With r2SCAN+rVV10, we obtain for hexagonal AuZn2Ge (#194) a DOS within ~0.2 eV of EF of 0.375 states/eV per atom.